a-Si₃N₄ with 4.3 NH₂/nm² and 4.3 NH/nm², reaction Mo(C6H6)2 → Mo(C6H6)* + C6H6 at a full inhibitor layer of acetylacetone (enol) (bound by Hacac + NH2* → C5H7O2* + NH3; 3.4 per nm²), less one molecule per cell,, 1.16 nm² supercell; rev-vdW-DF2//r2SCAN+rVV10 (remark: not checked against measurements; a structure isn't fully relaxed; an unconfirmed saddle; its edge-sharing tetrahedra may be unusually reactive; one patch of a glass that a learned potential made; the slab has a lower form); energy of the transition state with respect to the separated reactants: 1.75 eV; ΔE_TS = E_TS(with inhibitor) − E_TS(without inhibitor), best site on each surface: 0.38 eV